Calculated properties

AgAu3SeTe in #8
functional: r2SCAN+rVV10
remark: doubtful: it includes the strain energy of another functional's geometry
ΔEf: -0.01 eV atom⁻¹